Calculated properties

Crystal, Symmetry, Case, Theory, Remark, Result
monoclinic ZrO2, P21/c, "vacancy of Zr, charge -1, spin 1/2, about C1 symmetry, nucleus: Zr with 7 O at 1.92 to 2.75 Å, 2.75 Å from the atom with the most spin", HSE06 hybrid DFT, the state is in doubt, quadrupole coupling eQVzz/h of ⁹¹Zr -65.6 MHz; field-gradient asymmetry η 0.79; net spin on the atom (in its Voronoi cell) -0.004 electrons; net s spin on the atom (in its PAW sphere) -0.001 electrons; net d spin on the atom (in its PAW sphere) -0.002 electrons
AlMe2Cl adsorbed on bare α-Al2O3(0001), -, "coverage 0.73 per nm², intact", ωB97M-V//r²SCAN+rVV10, not checked against measurements, adsorption energy (against half a free [AlMe2Cl]2 molecule) -3.68 eV
amorphous In-Ga-Zn-O (In:Ga:Zn = 1:3:6), -, "Zn atom (neighbours O at 2.01, 2.04, 2.05 and 2.33 Å; H at 1.64 Å; nearest metal Zn at 2.67 Å; 1.64 Å from the defect) at interstitial H (charge -1; as H on metal; nearest metals Zn at 1.6 Å, Zn at 1.7 Å, Zn at 2.7 Å, Zn at 3.0 Å and Zn at 3.0 Å)", LAK ΔSCF on r²SCAN geometries, "not checked against measurements; a learned potential made the glass; usually not the lowest form at this charge; without the cell's charged background, about 0.2 eV higher per unit of positive charge", core-level Zn 2p binding-energy shift (relative to its element's mean in the defect-free film) 0.37 eV
Si(100)-(2×1) with the dangling bond of every dimer atom saturated by one H, -, "O atom (in C4H9O; bonded to C, and to Si of the surface) of reacted butanal (turned into C4H9O (with H from the slab, on Si)), 0.85 nm⁻² coverage", HSE06 ΔSCF on r²SCAN+rVV10 geometries, other products may be lower, "core-level O 1s binding energy (from the vacuum level of the adsorbate-free surface, calibrated to one measured line) 536.11 eV"
substitutional F at the O site in a-InGaZnO with In:Ga:Zn = 10:1:1, -, "O site originally coordinated by Ga (1.86 Å) and three In (2.18, 2.24, 2.28 Å), E_F at the CBM, referenced to ½F2 and ½O2", r2SCAN meta-GGA, a learned potential made the glass; not checked against measurements; one site in one model; in a larger cell the conduction band may take its electrons, formation energy (charge -1) 0.78 eV
methylated amorphous SiO2 with 2.8 × 10¹⁴ Si-CH3/cm² and 1.4 × 10¹⁴ OH/cm² (SiOCH model), -, "reaction O-H* + RuCp2 → O-Ru(C5H5)* + CpH (RuCp2 = bis(cyclopentadienyl)ruthenium), 1.45 nm² supercell, gas pressure 10 Pa", transition-state theory on HSE06-D3(BJ)//r²SCAN+rVV10, r2SCAN+rVV10 missed its lab check on sticking probabilities; a lower path may exist; one patch of a glass that a learned potential made; the slab may have a lower form, Arrhenius activation energy of the reaction from the adsorbed state (250 °C) 2.15 eV; log10 of the rate constant of the reaction from the adsorbed state in s⁻¹ (250 °C) -8.5; log10 of the reverse rate constant in s⁻¹ (250 °C) 6.9; log10 of the reaction probability per collision (250 °C) -19.2
Ta in place of one Si atom 4.4 Å below the Co/Si-terminated CoSi(100) surface, -, -, RPBE on rescaled rev-vdW-DF2 geometries, the same calculation in rev-vdW-DF2 missed its lab check on pure metals; the clean slab may be magnetic, "substitution energy (Ta taken from solid Ta, Si returned to solid Si) 1.26 eV"
211 MAX phase Ta2AlC, -, "monocrystalline with (10-11) top facet, current flow in the plane of that facet and normal to [-12-10], zero surface specularity", r²SCAN + a Boltzmann size-effect model, not checked against measurements; its bulk resistivity comes from a calculation that missed its lab check, square-wire resistivity at 295 K (5 nm wide) 152 μΩ cm; square-wire resistivity at 295 K (10 nm wide) 102 μΩ cm; square-wire resistivity at 295 K (20 nm wide) 75.4 μΩ cm
amorphous TiO2 film surface with an areal OH density of 4.1/nm², -, "TiCl4 adsorbed, lateral cell area: 1.46 nm²", transition-state theory on ωB97M-V//r²SCAN+rVV10, not checked against measurements; one patch of a glass that a learned potential made; the adsorbed molecule has a nearly broken bond, Arrhenius activation energy of molecular desorption (250 °C) 1.47 eV; log10 of the rate constant of molecular desorption in s⁻¹ (150 °C) 0.1; log10 of the rate constant of molecular desorption in s⁻¹ (250 °C) 3.5; log10 of the rate constant of molecular desorption in s⁻¹ (350 °C) 5.7; log10 of the rate constant of molecular desorption in s⁻¹ (450 °C) 7.3
Si substituting for Mo at the coincidence interface of tetragonal MoSi2(110) with Ti(0001), -, "antisite density one per 0.71 nm², 4:9 coincidence cell, 0.1° rotation, Ti strained by 2.8% and 2.5%", r2SCAN meta-GGA, "not checked against measurements; an idealized interface, with no sites tried inside the Ti; a lower, rearranged form isn't counted; the conductor would break within itself first", free-surface segregation energy from a substitutional site in bulk MoSi2 (negative if bound) (antisite atom on the MoSi2 fracture surface) -4.68 eV
the reaction Si(CH3)3(OC(CF3)(CHC(CF3)(O)))* → Si(CH3)2(OC(CF3)(CHC(CF3)(O)))* + CH3* on Ir(111), -, -, RPBE//rev-vdW-DF2, "the reactant is unbound in this method, so this means little", activation barrier from the adsorbed reactant 1.37 eV
the gas-phase dissociative electron attachment e⁻ + C2F5Br → CF2Br⁻ + CF3, -, parent molecule: bromopentafluoroethane, r²SCAN-D4//ωB97X-D3(BJ), not checked against measurements, thermochemical threshold energy at 0 K 1.44 eV
an isolated pair of neutral Cd and Cs atoms, -, "lowest electronic state found, relative to the separate atoms", scalar-relativistic ωB97M-V, not checked against measurements, interaction energy (1.4 Å apart) 59.12 eV; interaction energy (1.5 Å apart) 41.36 eV; interaction energy (1.6 Å apart) 29.34 eV; interaction energy (1.8 Å apart) 15.32 eV; interaction energy (2 Å apart) 8.401 eV; interaction energy (2.2 Å apart) 4.810 eV
free pair of neutral neon and nickel atoms, -, "zero of energy at infinitely separated atoms, lowest electronic state obtained", scalar-relativistic Hartree-Fock, not checked against measurements, interaction energy (0.45 Å apart) 746.3 eV; interaction energy (0.5 Å apart) 538.3 eV; interaction energy (0.6 Å apart) 301.5 eV; interaction energy (0.7 Å apart) 182.2 eV; interaction energy (0.8 Å apart) 114.6 eV; interaction energy (0.9 Å apart) 72.28 eV
gas-phase reaction [Y(SiMe3)3]2 → 2 Y(SiMe3)3, -, -, ωB97M-V//PBE0-D3(BJ), not checked against measurements, dissociation enthalpy at 298 K 378.4 kJ/mol; Gibbs energy of reaction at 298 K and 1 bar 296 kJ/mol; Gibbs energy of reaction at 500 K and 1 bar 244 kJ/mol; Gibbs energy of reaction at 700 K and 1 bar 195 kJ/mol
CuCl2(s), C2/m, "etch reaction CuCl2(s) + DME(g) → CuCl2(DME)(g) (DME = 1,2-dimethoxyethane)", rev-vdW-DF2//r²SCAN+rVV10, only r2SCAN+rVV10 has a lab check's verdict, overall reaction energy per atom removed 0.79 eV
a regular Al-O bond near the interface of amorphous Al2O3 on amorphous InGa3Zn2O8, -, "0.1 Å into the amorphous InGa3Zn2O8 from interface 1, total charge 0, reaction: among the atoms of Al-O + H2, a step that breaks In-O and H-H and forms In-H, Zn-O and O-H", HISS, one path at one site in one model; not checked against measurements, reaction energy (final less initial state) 0.94 eV
am-InGaZnO4, -, "O atom (bonded to 2 In and 1 Ga; 3.83 Å from the defect) at an O vacancy (charge +2; the missing O was bonded to 2 In and 1 Zn; nearest metals In at 1.9 Å, In at 2.3 Å, Zn at 2.4 Å, Ga at 3.4 Å and Ga at 3.5 Å)", r2SCAN meta-GGA, such values missed their lab check; a learned potential made the glass; includes a lasting rearrangement of the glass, quadrupole coupling C_Q of ¹⁷O 3.62 MHz; field-gradient asymmetry η 0.61
gaseous Nb(O)Me, -, name: methyloxoniobium, ωB97M-V without VV10//ωB97X-D3(BJ), not checked against measurements, mean static electronic polarizability 12.1 Å³
Cu2O(100) with 5.6 bridging OH per nm² (a model of copper's native oxide), -, "reaction O-H* + MoCl5 → O-MoCl4* + HCl, 1.43 nm² cell", rev-vdW-DF2//r²SCAN+rVV10, r2SCAN+rVV10 missed its lab check on barriers; a lower path may exist; an electron probably moves on adsorption; includes a rearrangement of the surface, activation barrier (from the adsorbed state) 0.36 eV
product complex of the gas-phase protolysis MoCp(CO)2(NO) + CH3OH → Mo(CH3O)(CO)2(NO) + CpH, -, singlet spin state, PBE0-D3(BJ)//ωB97X-D3(BJ), not checked against measurements, enthalpy at 298 K relative to the separated reactants 73.7 kJ/mol
NiCl2(s), R-3m, etch reaction NiCl2(s) + HI(g) → NiClI(g) + HCl(g), rev-vdW-DF2//r²SCAN+rVV10, only r2SCAN+rVV10 has a lab check's verdict, overall reaction energy per atom removed 1.76 eV
the gas-phase reaction SnCl → Sn + Cl, -, -, a collision-limit estimate on PBE0-D3(BJ), not checked against measurements; spin-orbit coupling is treated only roughly, log10 of an upper bound on the high-pressure rate constant in s⁻¹ (200 °C) -26.3; log10 of an upper bound on the high-pressure rate constant in s⁻¹ (300 °C) -19.3; log10 of an upper bound on the high-pressure rate constant in s⁻¹ (400 °C) -14.3
monoclinic hafnium(IV) oxide, P21/c, "nickel incorporated on the hafnium sublattice, charge +2, spin 1, about C1 symmetry, nucleus: Ni with 6 O at 1.84 to 2.01 Å, part of the defect, 1.94 Å from the atom with the most spin", r²SCAN on HSE06 geometries, "a lower, rearranged state exists", net spin on the atom (in its Voronoi cell) -0.010 electrons
RuF(NH2)⁺ → F⁺ + Ru(NH2) in the gas phase, -, -, ωB97M-V//ωB97X-D3(BJ), not checked against measurements, dissociation energy at 0 K 13.66 eV
L12 ScPd3, Pm-3m, r2SCAN structure, LAK + Boltzmann transport with a constant mean free path, the same calculation in r2SCAN missed its lab check, ordinary weak-field Hall coefficient at 295 K (negative if electron-like) 2.80 ×10⁻¹⁰ m³/C
"short-circuited Pt/PbZr0.5Ti0.5O3/Pt heterostructure (tetragonal P4mm film, all layers (001)-oriented)", -, "17 cation planes thick, ending in (Zr,Ti)O2, ordered alloy, fcc Pt strained to fit the film, abrupt single-domain model, planes counted from the interface that the polarization points away from", r²SCAN+rVV10, not checked against measurements, out-of-plane polar cation-anion offset in cation plane 1 0.29 Å; out-of-plane polar cation-anion offset in cation plane 2 0.43 Å; out-of-plane polar cation-anion offset in cation plane 3 0.35 Å; out-of-plane polar cation-anion offset in cation plane 4 0.47 Å; out-of-plane polar cation-anion offset in cation plane 5 0.35 Å; out-of-plane polar cation-anion offset in cation plane 6 0.47 Å
t-Hf0.5Zr0.5O2:Y (P42/nmc) with 6.25% Y on the cation sublattice and 1.56% charge-compensating V_O on the O sublattice, -, "fully relaxed, single Hf15Zr15Y2O63 SQS", HSE06 hybrid DFT, not checked against measurements, mean optical permittivity 4.54
1T-hafnium(IV) sulfide, -, aluminum in an interstitial position, DD-RSH-CAM, a further charge may be stable; a lower state may be missing; this method missed its lab check, highest stable charge 3 e; lowest stable charge 0.00 e
"bare cubic TaN(100), distorted", -, "MoO2Cl2 adsorbed, lateral cell area: 1.54 nm²", r²SCAN+rVV10, not checked against measurements; the ideal slab's distortion is peculiar to this cell, molecular adsorption energy (negative if bound) -6.75 eV
reaction N(CH3)2* → CH3NCH2* + H* on Si-terminated tetragonal MoSi2(112) precovered with 1.6 N(CH3)2 per nm², -, simulation cell of 1.24 nm² in the surface plane, r²SCAN+rVV10//rev-vdW-DF2, not checked against measurements, reaction energy (each species adsorbed separately) 0.33 eV
Pt_6/MgO(100) (clean surface), -, "best structure from the search, no reaction with the substrate", DFT (PBEsol), the same calculation in r2SCAN+rVV10 missed its lab check, binding energy per atom against isolated adatoms (positive if bound) 1.59 eV; energy to detach one atom as an isolated adatom 2.00 eV; energy per atom relative to the bulk metal 1.94 eV; energy to split into adsorbed clusters of 4 and 2 atoms 3.48 eV; energy to split into adsorbed clusters of 3 and 3 atoms 3.22 eV